Crystal & Space group & System & Method & Remark & Result & observed \\
\hline
ZrAl3 & C2/m & Ge substituting for Al (site 3 of 3), 1 in 24 & DFT-r2SCAN & - & density of states within about 0.4 eV of the Fermi energy 0.252 states/eV per atom & - \\
monoclinic Ga$_{2}$Te$_{2}$S & Cc & - & DFT (LDA) & - & effective mass of electrons 0.16 mₑ & - \\
rhombohedral nickel monoaluminide (NiAl) & R$\bar{3}$m & - & RPBE & doubtful: it includes the strain energy of another functional's geometry & ΔE$_{f}$ -0.38 eV atom⁻¹ & NiAl (CsCl type, Pm-3m): formation enthalpy -28.3 kcal/mol, or -0.614 eV/atom (298 K) \\
trigonal PdCs$_{2}$C$_{2}$(11$\bar{2}$0) surface & P$\bar{3}$m1 & 11.5 Å thick film & DFT-PBE & - & theoretical VBM–CBM gap 1.05 eV & - \\
tetragonal PtBaSi$_{3}$ & I4mm & neutral Va$_\text{Ba}$, calculated in a cell of 25 atoms & optB88-vdW & - & density of states within about 0.4 eV of the Fermi energy 0.351 states/eV per atom & - \\
TiTa2NbC4 & R3m & - & PET-OMAD-S (machine-learned potential) & - & atomic volume 10.7 Å³/atom & - \\
α-quartz silicon dioxide(0001) surface & P3$_{2}$21 & 7.3 Å thick film & HSE06@PBE & - & ionization potential (IP) 9.86 eV & SiO2 (amorphous): ionisation energy 9.4 eV \\
orthorhombic ordered Si$_{0.5}$Ge$_{0.5}$ & Amm2 & Ga$_\text{Si}$ (next to 4 Ge), biaxially strained by -1.2% in the (100) plane ({110} in cubic notation), substituted fraction 1/16 & DFT-PBE & - & a-axis length 4.005 Å; cell parameter along the b axis 7.839 Å; unit cell dimension c 11.08 Å; mean distance between the dopant and its 4 nearest neighbours 2.440 Å; volumetric strain based on volume per atom 0.182 % & - \\
In2NP & P3m1 & - & PET-OMAD-S (machine-learned potential) & - & atomic volume 20.2 Å³/atom & - \\
γ-lithium metaaluminate(001) surface & - & 14.1 Å thick film & revTPSS & - & ionization potential (IP) 6.32 eV & - \\
zinc telluride (ZnTe) & - & (110) facet, 8.7 Å thick film & PET-MAD-S 1.6 (machine-learned potential) & - & surface energy γ 0.35 J/m^2 & surface energy 0.56 J/m² ((110) face, fracture energy, fracture experiments) \\
trigonal SnTiS$_{3}$Se & P3m1 & Sb$_\text{Sn}$, sublattice concentration 1/4 & PBE+D3(BJ) & - & a-axis length 3.563 Å; unit cell dimension c 11.55 Å; mean distance between the dopant and its 6 nearest neighbours 2.591 Å; volumetric strain based on volume per atom 0.339 % & - \\